The reaction TiBr4 → TiBr3* + Br* at a full inhibitor layer of aniline (bound by aniline → C6H6N* + ½ H2; 5.4 per nm²), less one molecule per cell, on clean Cu(111) (1.48 nm² surface unit cell, gas-phase pressure of 10 Pa) was studied in transition-state theory on r²SCAN+rVV10 (remark: not checked against measurements; an inhibitor lifts off the surface, over an unknown barrier; from a constrained structure, not a true saddle; includes a rearrangement of the surface; the inhibitors move aside, over an unknown barrier; the top may be a constrained point on the way into the layer; with estimated vibrations), where its log10 of the prefactor of the reaction from the adsorbed state in s⁻¹ at 400 °C equals 12.2 and its log10 of the first-order rate constant for reaction of the adsorbed species, in s⁻¹, at 400 °C equals 8.6.
The reaction O-H* + RuO4 → O-RuO3(OH)* at a full inhibitor layer of (dimethylamino)dimethyl(octyl)silane (bound by SiMe2(nOct)(NMe2) + H* → SiC10H23* + C2H7N; 2.8 per nm²) on amorphous SiO2 with 4.1×10¹⁴ OH/cm² (1.45 nm² surface unit cell) was studied in rev-vdW-DF2//r²SCAN+rVV10 (remark: not checked against measurements; one patch of a glass that a learned potential made; the slab has a lower form), where its reaction energy before product desorption, relative to the separated reactants equals 1.46 eV.